Simulation summary

PBE0-D3(BJ) predicts that the gas-phase reaction InMe2(SiH3) → InMe2 + SiH3 has a d_reactant(In-Si), leaving ligand of 2.586 Å, a summed Wiberg-Mayer bond order to the departing ligand of 0.92, a relaxed force constant of the dissociating bond of 114 N/m, a total Bader charge of the departing ligand in the reactant complex of -0.20 e and an electronic bond dissociation energy without fragment relaxation of 266 kJ mol⁻¹.